Task: estimate the PBEsol result for YZnSbO (space group R-3m, rhombohedral).
Answer: calculated E_gap 0.0 eV

Q: What does r2SCAN give for the palladium copper antimonide PdCu4Sb (space group F-43m, cubic) (under 12 GPa) (remark: without LO-TO splitting)?
A: The top zone-centre optical mode is 378 cm^-1.

Q: What does rev-vdW-DF2 give for L21 Ru2MnGa (remark: not the ground state)?
A: The electronic density of states near the Fermi level (within about 0.2 eV) is 0.352 states/eV per atom, the mean carrier speed at the Fermi energy is 3.373 10⁵ m/s, the DOS spin polarization near EF is 62.15 % and the max. atomic spin moment ms is 2.472 μ_B.

Q: What does r2SCAN give for the calcium lanthanum bismuth oxide Ca2LaBiO6 (space group R-3, rhombohedral)?
A: The mean atomic volume is 15 Å³ per atom.